First-principles data

Bi$_3$Pd$_{12}$Si (P4/mmm) was studied in r²SCAN, where its nearest neighbours (Pd–Pd) equals 2.66 Å, its nearest neighbours (Pd–Si) equals 2.66 Å and its nearest neighbours (Pd–Bi) equals 2.87 Å.